Computed values

According to transition-state theory on r2SCAN+rVV10, one Ar atom in compacted SiO2 glass (diffusion bottleneck of a single cell, in an Si8O8 ring, centered 1.9 Å from the closest atom of the guest-free glass, closest contact d(Ar–O) = 2.49 Å) (remark: not checked against measurements; the glass is a bond-switching model; uncertain by an order of magnitude or more; a real film may be far more permeable) has a cell-specific log10 permeability (mol/(m s Pa), dilute gas, T = 25 °C) of -41.0, a cell-specific log10 permeability (mol/(m s Pa), dilute gas, T = 200 °C) of -31.1, a cell-specific log10 permeability (mol/(m s Pa), dilute gas, T = 400 °C) of -26.1 and a cell-specific log10 permeability (mol/(m s Pa), dilute gas, T = 900 °C) of -21.0.